{"compound": "Si(100)-(2×1) with coadsorbed OH and H (one pair per dimer, all OH along one edge of the dimer row)", "system": "band of the Si-O stretch of OH bonded to Si (3 modes per cell) at the reacting site before the step O-H* + HfCl4 → O-HfCl3* + HCl, 1.2 nm² cell", "method": "r2SCAN+rVV10", "remark": "not checked against measurements", "infrared intensity (per cell, field normal to the surface) [km/mol]": 200}
{"compound": "Al(N(CH₃)₂)F₂ adsorbed on Al-terminated NiAl(100)", "method": "rev-vdW-DF2", "remark": "this method missed its lab check on binding energies", "harmonic free energy of adsorption at 10 Pa (200 °C) [eV]": -1.66, "harmonic free energy of adsorption at 10 Pa (300 °C) [eV]": -1.37, "harmonic free energy of adsorption at 10 Pa (400 °C) [eV]": -1.09}
{"compound": "reaction Ni(Me-amd)* → Ni* + Me-amd* on Si-terminated NiSi2(111) precovered with 5.2 CH3 per nm²", "system": "1.15 nm² cell, Me-amd: N,N'-dimethylacetamidinate", "method": "harmonic transition-state theory on RPBE//rev-vdW-DF2", "remark": "the barrier may be too high, as the path starts above the reactants' lowest state; the saddle has no imaginary mode on a rigid slab", "log10 of the forward rate constant in s⁻¹ (200 °C)": -3.4, "log10 of the forward rate constant in s⁻¹ (300 °C)": -0.6, "log10 of the forward rate constant in s⁻¹ (400 °C)": 1.4, "log10 of the backward rate constant in s⁻¹ (300 °C, per site at unit coverages)": 3.6}
{"compound": "bare WC(0001), ending in W", "system": "ordered monolayer of the thiol C12H26S (R-SH → RS* + ½ H2, R = dodecyl), 4.55 molecules per nm², 1 per cell", "method": "r2SCAN+rVV10 on rev-vdW-DF2 geometries", "remark": "not checked against measurements", "reaction energy per molecule (from the uncoated surface and the gas, negative if favourable) [eV]": -3.59, "work function of the uncoated surface [eV]": 5.15}
{"compound": "amorphous indium-gallium oxide (1:2 In:Ga)", "system": "O atom (bonded to 2 In and 1 Ga; 1.84 Å from the defect) at interstitial H (charge +1; as a hydroxyl; nearest metals Ga at 2.4 Å, In at 2.6 Å, In at 2.7 Å, In at 2.9 Å and Ga at 3.1 Å)", "method": "LAK on r2SCAN geometries", "remark": "such values missed their lab check; a learned potential made the glass", "quadrupole coupling C_Q of ¹⁷O [MHz]": 4.44}
{"compound": "polar orthorhombic (Pca21) HfO₂ with Mg on 6.25% of the cation sites and Mo on 6.25% of the cation sites", "system": "stress-free, one quasi-random Hf28Mg2Mo2O64 cell", "method": "HSE06 hybrid DFT", "remark": "not checked against measurements", "mean optical permittivity": 4.52}
{"compound": "single palladium atom substituted into the ruthenium lattice 2.3 Å beneath the (10-11) face", "method": "RPBE on rescaled rev-vdW-DF2 geometries", "remark": "the same calculation in rev-vdW-DF2 missed its lab check on pure metals", "substitution energy (Pd taken from solid Pd, Ru returned to solid Ru) [eV]": 0.86, "segregation energy (from the like site 4.4 Å deep, negative if this site is favored) [eV]": 0.32}
{"compound": "Se-doped SiGe (F-43m, 7.3×10²⁰ cm⁻³, 3.12% of Ge sites substituted)", "system": "ordered alloy, periodic array of neutral dopants, at the undoped r2SCAN lattice, no spin-orbit coupling", "method": "r2SCAN meta-GGA", "remark": "not checked against measurements; its carriers are neither clearly free nor bound", "theoretical mean energy of the impurity band in the gap (above the valence band edge) [eV]": 0.76, "theoretical bottom of the impurity band in the gap (above the valence band edge) [eV]": 0.28, "theoretical top of the impurity band in the gap (above the valence band edge) [eV]": 0.95, "filling of the impurity band in the gap [%]": 91, "share on Se of the impurity band in the gap [%]": 13, "share on Se's neighbors of the impurity band in the gap [%]": 36}
{"compound": "Cr(C₆H₅O₇)(OH)(H₂O)₂⁻ (aq)", "system": "octahedral, quartet, ligand bound by 1 alcohol O and 2 carboxyl O, protonated at carboxyl O; ligand, in any protonation state: citrate", "method": "B3LYP-D4/C-PCM with no outer waters", "bond length from Cr to the ligand's alcohol O [Å]": 1.918, "shortest bond length from Cr to the ligand's carboxyl O [Å]": 1.976, "longest bond length from Cr to the ligand's carboxyl O [Å]": 2.008, "bond length from Cr to hydroxide [Å]": 1.906, "shortest bond length from Cr to water [Å]": 2.083, "longest bond length from Cr to water [Å]": 2.094}
{"compound": "adsorbate-free Ni(111) surface", "system": "ordered monolayer of the phosphonic acid C18H39O3P (R-PO(OH)2 → RPO3* + H2, R = octadecyl), 3.21 molecules per nm², 1 per cell", "method": "r2SCAN+rVV10 on rev-vdW-DF2 geometries", "remark": "not checked against measurements", "reaction energy per molecule (from the uncoated surface and the gas, negative if favourable) [eV]": -2.72, "work function of the uncoated surface [eV]": 5.01}
{"compound": "gas-phase dissociative electron attachment e⁻ + PdCl2(cod) → PdCl(cod) + Cl⁻", "system": "cod: 1,5-cyclooctadiene", "method": "ωB97M-V//ωB97X-D3(BJ)", "remark": "not checked against measurements", "thermochemical threshold energy at 0 K [eV]": -0.77}
{"compound": "c-BN", "system": "sulfur substituting for nitrogen adjacent to hydrogen at an interstitial site, charge +1, spin 1/2, about Cs symmetry, nucleus: B with 3 N at 1.52 to 1.54 Å and 1 S at 1.78 Å, 2.57 Å from the atom with the most spin", "method": "DD-PBE0 on HSE06 geometries", "remark": "this charge is never the stable one", "isotropic ¹¹B hyperfine coupling a [MHz]": 17.8, "axial ¹¹B hyperfine coupling b (A∥ = a + 2b) [MHz]": 2.02, "quadrupole coupling eQVzz/h of ¹¹B [MHz]": 0.95, "net spin on the atom (in its Voronoi cell) [electrons]": 0.031}
{"compound": "hydrogen at a Σ7 (321)[-111] symmetrical tilt grain boundary in body-centered cubic tungsten", "system": "1.06 solute atoms per nm²", "method": "r2SCAN meta-GGA", "remark": "this method missed its lab check", "segregation energy from its most stable site in bulk W (negative if bound) (most stable site) [eV]": -1.01}
{"compound": "SiO₂/GaN (polar faces)", "system": "O atom (bonded to 1 Si at 1.59 Å and 1 Ga at 1.78 Å with an angle of 123°; 2.8 Å from the defect's centre; 1.5 Å into the amorphous SiO2 from the interface at the N face (000-1) of GaN) at an N dangling bond (backed by three Ga) with S in place of the N (charge 0; 0.4 Å into the GaN from the interface at the N face (000-1) of GaN) in a stack", "method": "HSE06 ΔSCF", "remark": "atoms' shifts narrowly missed their lab check; one small model of the interface", "core-level O 1s binding-energy shift (relative to the same atom without the defect) [eV]": -0.35}
{"compound": "vitreous SnO₂", "system": "reaction Sn-O + HBr → Sn-Br + H-O of one molecule with one Sn-O bond, at one 2.17 Å bond picked as typical, with the attacked Sn bonded to 6 O, and the leaving O to 3 Sn at angles of 101° and 106° to the bond", "method": "PBE0-D3(BJ) on r2SCAN+rVV10 geometries", "remark": "the same calculation in r2SCAN+rVV10 missed its lab check on reaction energies; a learned potential made the glass; other bonds change too; the search is unsure in glasses with a metal; the molecule falls apart with no barrier", "reaction energy (from the free gas and the empty glass, negative if favourable) [eV]": 0.94}
{"compound": "amorphous indium-zinc oxide (2:1 In:Zn)", "system": "O atom (bonded to 3 In and 1 Zn; 3.34 Å from the defect) at an O vacancy with one H 2.8 Å away (charge -1; as H on metal; the missing O was bonded to 3 In; the metals nearest to the vacant site are In at 1.4 Å, Zn at 2.0 Å, Zn at 2.4 Å, In at 2.5 Å and Zn at 3.2 Å)", "method": "r2SCAN meta-GGA", "remark": "such values missed their lab check; a learned potential made the glass; the structure isn't a minimum in HSE06; it may ionize in a larger cell; metals trap two of the electrons, and in HSE06 such forms are almost never as stable as charge +1", "quadrupole coupling C_Q of ¹⁷O [MHz]": 1.94, "field-gradient asymmetry η": 0.65}